Simulation summary

Compound; Space group; Theory; Remark; Result
cubic SrTiO3(100) contacted by 3C-Ag(100); -; r2SCAN+rVV10 with HSE06 band edges; this method failed a lab check: a barrier's change between two metals on one substrate; "electron Schottky barrier 0.201 eV; hole Schottky barrier 3.13 eV"
cubic ScAs(100)/cubic TaN(100) interface; -; r2SCAN+rVV10; -; "ideal work of separation 1.48 J/m2; d_min (film–substrate) 2.24 Å; Φ(ScAs) − Φ(TaN) 1.24 eV"
inverse perovskite Ti3InN(100)/cubic AlAs(110) interface; -; r2SCAN+rVV10; -; "d_min (film–substrate) 2.11 Å; interface dipole barrier -1.02 eV"
trigonal CaZn2P2(10-11) on rhombohedral KHoS2(10-11), fit 2; -; r2SCAN+rVV10 with HSE06 band edges; 4f levels left out; "VBO (CaZn2P2 − KHoS2) 1.58 eV; CBO (CaZn2P2 − KHoS2) -0.108 eV"
YAs on Si(001); -; r2SCAN with HSE06 band edges; this method failed a lab check: a barrier's change between two nitrides or other such compounds on Si or Ge; "electron Schottky barrier 0.220 eV; hole Schottky barrier 0.899 eV"
AlSb/InP1−xSbx (x = 0.25) interface, strained to GaSb (001); -; HSE06 + SOC; -; "CBO (InP0.75Sb0.25 − AlSb) -0.992 eV; VBO (AlSb − InP0.75Sb0.25) 0.158 eV; calculated energy gap of AlSb 1.46 eV; calculated energy gap of InP0.75Sb0.25 0.622 eV"
hexagonal InTi3N2; P63/mmc, #194; r²SCAN; -; "crystal density 6.25 g cm⁻³; energy relative to competing phases 19 meV per atom; cohesion energy 5.78 eV/atom; D(EF) 0.54 per eV per atom"
Pd3Pt4Al; I4/mmm; r²SCAN; -; "work of adhesion on sapphire(0001) (r2SCAN) 1.03 J/m2; r2SCAN adhesion-to-cohesion ratio on (0001) sapphire 0.28"